According to PBE, Bi<sub>2</sub>RuAlO<sub>6</sub> (Pmm2) (lattice fixed to that of Bi<sub>2</sub>RuFeO<sub>6</sub>) has an average nearest-neighbour interatomic distance of 1.991 Å and an average Al-site bond length (5 nearest neighbors) of 1.912 Å.
According to PBEsol, tetragonal rutile vanadium dioxide (AFM stacking of FM (110) layers) has an average DOS within approximately ±0.4 eV of the Fermi level of 0.751 states/eV per atom, a largest single-site spin moment (m<sub>max</sub>) of 0.021 μB and an energy relative to the solution obtained from ferromagnetic initial spins of 46.72 meV per V atom.
At the PBEsol+D3(BJ) level, BaPbPI (Pmm2) shows an enthalpy of formation of -0.64 eV per atom.
According to PW91, Pb<sub>2</sub>HfTiO<sub>6</sub> (P4mm) (remark: doubtful: it includes the strain energy of another functional's geometry) has an enthalpy of formation of -2.44 eV per atom.
At the PBEsol level, HfNiAl<sub>2</sub> (I4/mmm) (at p = 4.5 GPa) shows a V/N of 14.7 Å3/atom.
According to LDA, Cu<sub>2</sub>InScO<sub>4</sub> (P2/m) (lattice fixed to that of Cu<sub>2</sub>InAlO<sub>4</sub>) has a calculated smallest valence-to-conduction band gap at the same k-point of 1.888 eV.
According to RPBE, GaP (gallium(III) phosphide) (F-43m) (lattice fixed to that of InP) has a longitudinal acoustic velocity (polycrystalline average) of 4.333 km/s, a transverse sound velocity v<sub>t</sub> of the polycrystalline aggregate of 3.168 km/s and a Θ<sub>D</sub> (elastic) of 338.2 K. In the lab, unstrained GaP (sphalerite, F-43m) shows a Debye temperature of 446 K.
According to PBE+D3(BJ), CdHgBr4 (P-4m2) (+2% biaxial strain in the (001) plane) has a strain energy of 1.286 meV per atom and a mean in-plane stress (negative in compression) of 0.319 GPa.
At the HSE06@PBE level, a free-standing 2D crystal of Hf<sub>2</sub>Se<sub>3</sub>S shows a VBM depth below vacuum of 6.02 eV.
At the PBE level, ScAlGa2N4 (Pm) (remark: doubtful) shows a hole effective mass (harmonic mean over directions) of 0.601 m₀.
At the LDA level, HCoSe2 (Cmcm) (at 10 GPa) shows an average DOS within approximately ±0.2 eV of the Fermi level of 0.485 states/eV per atom.
At the r2SCAN+D3(BJ)-ATM level, ScAlO3 (R3c) shows an enthalpy of formation of -3.58 eV per atom.
At the r2SCAN level, Nb<sub>3</sub>Mo<sub>3</sub>C<sub>4</sub> (P4mm) (+0.8% equibiaxial strain in (001)) shows a lattice strain Δd/d<sub>0</sub> of the (001) planes of -0.487 %.
According to PBE, TaNbP2 (P-6) has a V/N of 18.2 Å3/atom.
According to PBEsol, RbAuSe (Cmcm) (+2.4% equibiaxial strain in (100), other strain components zero) has an average nearest-neighbour interatomic distance of 2.756 Å, a minimum first-shell distance around Se of 2.426 Å and a longest Se bond length in the first coordination shell of 2.426 Å.
At the PBE level, Y<sub>2</sub>TaNbO<sub>8</sub> (C2) (-2% equibiaxial strain in (001)) shows a hole effective mass (harmonic mean over directions) of 1.844 m₀.
According to PBE, IrPt (C2/m) has an a-axis lattice constant of 9.161 Å, a b lattice parameter of 2.782 Å, a lattice parameter c of 4.799 Å, a mass density of 21.36 g/cm3, an average nearest-neighbour interatomic distance of 2.707 Å and a conventional unit cell angle β of 99.97 deg.
According to PBE, TiSi (titanium monosilicide) (Cmmm) (+2.25% equibiaxial strain in (001)) has an average DOS within approximately ±0.2 eV of the Fermi level of 0.600 states/eV per atom, a strain energy of 8.924 meV per atom and a mean in-plane stress (negative in compression) of 4.093 GPa.
At the PET-OMAD-S (machine-learned potential) level, HfTi2VSi4 (Pmmm) shows a frequency of the lowest Γ-point optical mode (negative values denote imaginary frequencies) of -88.11 cm-1.
At the MS2 level, TiO<sub>2</sub> (titania) (P4<sub>1</sub>2<sub>1</sub>2) (at p = 4.5 GPa) (remark: doubtful: it includes the strain energy of another functional's geometry) shows an enthalpy difference with respect to the Fd-3m structure of -196.3 meV per atom.
According to PBE, In2Ga2AlSb5 (Imm2) has a compression modulus of 42 GPa.
According to GLLB-SC, MgZn<sub>5</sub>O<sub>6</sub> (P-4m2) (under uniaxial strain of -1.5% in the [100] direction) has a calculated band gap of 2.58 eV.
At the PBEsol level, a free-standing 2D crystal of AlN (aluminum nitride) shows an average nearest-neighbour interatomic distance of 1.798 Å, a thickness between the outermost atoms of 0.000 Å, an a-axis lattice constant of 3.114 Å and an average Al-site bond length (3 nearest neighbors) of 1.798 Å.
At the PBEsol level, InFe<sub>3</sub>O<sub>6</sub> (R3) (+3% equibiaxial strain in (0001)) shows a lattice strain Δd/d<sub>0</sub> of the (0001) planes of -2.990 %.